First-principles data

crystal, space group, functional, V/N [Å³/atom]
Zr4WGe3, P-31m, r²SCAN, 18.7